The initial uptake of (2,4-dimethylpentadienyl)(ethylcyclopentadienyl)ruthenium with no inhibitor on pair of bare Ru(0001) and, as its reference, amorphous HfO$_{2}$ with 6.7 OH/nm² (precursor at 10 Pa) was studied in transition-state theory on optB88-vdW//r2SCAN+rVV10 (no better than guessing on published processes) (remark: r2SCAN+rVV10 missed its lab check on sticking probabilities; first steps on ideal surfaces, not a film's selectivity; one patch of a glass that a learned potential made; this approach missed its lab check on selectivity; uptake on Ru(0001) may be too high), where its orders of magnitude by which uptake on Ru(0001) is faster than on HfO$_{2}$ at 250 °C equals 4.3 and its orders of magnitude by which uptake on Ru(0001) is faster than on HfO$_{2}$ at 350 °C equals 4.6.